Computed values

crystal & space group & system & functional & remark & result \\
\hline
3C-silicon carbide & No. 216 & Mg incorporated on the C sublattice, charge +4, Mg relaxed off the site, like an interstitial beside a vacancy, no free-carrier scattering, 1e20 defects/cm³ & HSE06 (partly with r2SCAN force constants) + T-matrix and Boltzmann transport & the same calculation in r2SCAN missed its lab check on dopants that give free carriers; from a small supercell, whose images affect the defect strongly & average defect scattering rate of 2 THz phonons from mass contrast alone 0.013 ns⁻¹; average defect scattering rate of 3 THz phonons from mass contrast alone 0.070 ns⁻¹; average defect scattering rate of 4 THz phonons from mass contrast alone 0.25 ns⁻¹; average defect scattering rate of 6 THz phonons from mass contrast alone 1.7 ns⁻¹; average defect scattering rate of 8 THz phonons from mass contrast alone 9.1 ns⁻¹; average defect scattering rate of 12 THz phonons from mass contrast alone 7.7 ns⁻¹ \\
the gas-phase dissociative ionization e⁻ + Pb(OH)2 → Pb(OH) + OH⁺ + 2 e⁻ & - & - & r2SCAN-D4//ωB97X-D3(BJ) & not checked against measurements & reaction threshold energy from thermochemistry at 0 K 16.36 eV \\
the reaction CCHCH(O)CCC* → CCCCHO* + CHC* on Ru(10-11) & - & - & optB88-vdW//rev-vdW-DF2 & not checked against measurements & energy of reaction with all species adsorbed separately -0.64 eV \\
CH$_{3}$CCH* + O* -> CH$_{3}$CC* + OH* on Mo (321) & - & - & harmonic transition-state theory on r2SCAN+rVV10//rev-vdW-DF2 & the same calculation in rev-vdW-DF2 missed its lab check on barriers & log10 of the forward reaction rate per site in s⁻¹ at unit coverages and 200 °C -2.4; log10 of the forward reaction rate per site in s⁻¹ at unit coverages and 300 °C 0.3; log10 of the forward reaction rate per site in s⁻¹ at unit coverages and 400 °C 2.3; base-10 logarithm of the per-site reverse rate constant in s⁻¹ at 300 °C and unit coverages 3.7 \\